DFT-PBE run on orthorhombic VCrLiCl6 (Fdd2) finished: net moment = 0.67 μB/atom
DFT-r2SCAN run on cubic Ni4ScY (F-43m) finished: net moment = 0.00 μB/atom
DFT-r2SCAN run on NdRh2Si2 (I4/mmm) (remark: 4f moments left out) finished: net moment = 0.00 μB/atom
r²SCAN+rVV10 run on tetragonal AgCsSiCl6 (P-42_1m) finished: net moment = 0.00 μB/atom
DFT-r2SCAN run on Zr3Be5Zn (Cm) finished: net moment = 0.00 μB/atom
DFT-PBE run on cubic IrLiK2O6 (Fm-3m) finished: net moment = 0.00 μB/atom
DFT-r2SCAN run on rhombohedral RbPF6 (R-3) finished: net moment = 0.00 μB/atom
DFT-PBE run on rhombohedral PbAgTe2 (R-3m) finished: net moment = 0.00 μB/atom
DFT-PBE run on tetragonal Nb4KO5F (P4/mmm) finished: net moment = 0.00 μB/atom
r²SCAN+U+rVV10 run on tetragonal CrCs2Cl6 (I4/mmm) (remark: the magnetic order is undecided) finished: net moment = 0.00 μB/atom
DFT-r2SCAN run on rhombohedral WNbC (R3m) finished: net moment = 0.00 μB/atom
r²SCAN+D4 run on hexagonal AsF3 (P6_3) finished: net moment = 0.00 μB/atom
DFT-r2SCAN run on orthorhombic Mn3O4 (Pbam) finished: net moment = 0.00 μB/atom; vs experiment: Mn3O4 (spinel): saturation moment per atom 0.264 μB (4 K)
DFT-r2SCAN run on hexagonal Ta2BaCsS6 (P-6) finished: net moment = 0.00 μB/atom
r²SCAN+rVV10 run on triclinic Cr2La2O5N (P1) finished: net moment = 0.20 μB/atom
DFT-PBE run on cubic Cu2LiGe (Fm-3m) finished: net moment = 0.00 μB/atom